First-principles data

According to rVV10, V₂MoS₂Se₄ (P3m1) has a volume per atom of 21 Å³ per atom. According to DFT (PBEsol), MgHg₃STe₃ (Pmm2) has a heat of formation of -0.4 eV/atom. At the PET-OMat-S (machine-learned potential) level, Ir₃Cu₂ (R3̄m) shows a volume per atom of 14 Å³ per atom. At the DFT (PBEsol) level, PtPd₂Al (P4/mmm) shows a heat of formation of -0.7 eV/atom. According to PBEsol+DMFT, WMoS₄ (P6̄m2) has a highest long-lived on-site d-electron moment in the paramagnetic (PM) phase of 0.000 Bohr magnetons and a maximum short-time (τ = 0) d-shell moment of 1.726 Bohr magnetons. According to OFR2, Ga₃Al₂P₄Sb (Imm2) ((001) plane strained biaxially by +1.5%) has a me* of 0.18 m₀. At the r2SCAN meta-GGA level, SrCaAs₄ (C2/m) shows a mean radius of the first coordination shell around the arsenic site of 2.614 Å. At the r²SCAN+rVV10 level, VGaF3 (Pm-3m) (+2% biaxial strain in the (001) plane, other dimensions held) shows a maximum site-projected spin moment of 2.372 Bohr magnetons, a strain energy Es of 7.003 meV per atom and a half-trace of the in-plane stress tensor (compression negative) of 3.862 GPa. According to PET-OMat-S (machine-learned potential), TaPt₂Pd (Pmmn) has a heat of formation of -0.7 eV/atom. According to r2SCAN meta-GGA, ZrMn3Pd12 (P4/mmm) has a theoretical energy band gap of 0.0 eV. At the CAM-B3LYP level, ScAl₂BN₄ (R3m) shows a theoretical energy band gap of 7.4 eV. According to optB88-vdW, VZrCN (P4mm) has a volume per atom of 11 Å³ per atom.